With RPA@r²SCAN, we obtain for rocksalt MgSe [Fm-3m, No. 225] a ΔE relative to the NiAs-type structure of -9.03 meV per atom.
Calculations on LaScIn2O6 [R-3, No. 148] (+1.6% [11-20] uniaxial strain, lateral dimensions fixed) with DFT-PBEsol yield an energy difference ΔE with respect to the unstrained lattice of 2.693 meV per atom and a σ (uniaxial, tension positive) of 3.574 GPa.
Calculations on Si4Ge3Sn [P3m1] with DFT (LDA) yield a calculated bandgap energy of 0.00 eV.
With DFT-r2SCAN, we obtain for SrScIr4 [F-43m, No. 216] a lowest ω_opt(Γ) (< 0 if imaginary) of 58.44 cm-1.
Calculations on TaRu2Pt [I-4m2] with MACE-MPA-0 (machine-learned potential) yield a K_0 of 280 GPa.
Calculations on Pd2Au [C2/c] with DFT-r2SCAN yield a resistivity ρ at 300 K of 19.0 μΩ·cm.
With DFT-r2SCAN, we obtain for Ga2SbBi [I-42d, No. 122] a lowest ω_opt(Γ) (< 0 if imaginary) of 44.13 cm-1.
Calculations on Ti6In2O [P4/mmm, No. 123] with rev-vdW-DF2 (remark: doubtful: it includes the strain energy of another functional's geometry) yield an E_f of -0.76 eV per atom.
Calculations on PtNi2Ga [I-4m2, No. 119] with DFT (LDA) yield a density of electronic states g(E) within roughly 0.2 eV on either side of the Fermi level of 1.186 states/eV per atom, a ⟨v_F⟩ of 2.296 10⁵ m/s and a maximum site-projected spin moment of 0.000 μB.
With DFT-HSE06, we obtain for AlGa2PAs2 [I-4m2, No. 119] (+3% [100] uniaxial strain, lateral dimensions fixed) a calculated minimum direct band gap of 1.879 eV.
With rSCAN, we obtain for Al4PAs3 [R3m] (at 2 GPa) a calculated bandgap energy of 1.68 eV.
With TASK, we obtain for Ruddlesden-Popper Sr2TiO4 [I4/mmm] (+0.75% shear strain between [001] and [110]) a calculated minimum direct band gap of 2.959 eV.
With DFT-HSE06, we obtain for InGa3Al2As6 [P3m1, No. 156] a calculated minimum direct band gap of 1.045 eV.
With evGW0@r²SCAN, we obtain for Rh4S3OCl4 [P3m1, No. 156] a calculated minimum direct band gap of 2.057 eV.
Calculations on RaCaPd2O6 [P3m1] with DFT-r2SCAN yield a V/N of 15.0 Å^3/atom.
With M06-2X, we obtain for RbAu3Se2 [P-3m1, No. 164] a calculated bandgap energy of 4.76 eV.